Calculated properties

PET-OMat-S (machine-learned potential) run on Hf3NiSi4 (space group Pm) finished: formation energy per atom = -0.55 eV atom⁻¹
r²SCAN run on TaW2Si6(100) slab (space group #12), 11.9 Å slab finished: DOS within ~0.2 eV of EF = 0.451 states/eV per atom
SCAN run on Ta3Mo3Al2C4 (space group P3m1) finished: DOS within ~0.4 eV of EF = 0.412 states/eV per atom
optB88-vdW run on TiPtSe3Te (space group #6), sheet, 1-layer (remark: doubtful: the gap is so narrow that the bands may be crossed or inverted) finished: calculated electronic band gap = 0.02 eV